When the PrRh2Si2(1 0 0) surface (space group I4/mmm) (6.1 Å thick layer) is calculated with PBEsol+U, the magnetic moment per atom is 0.4 μB/atom.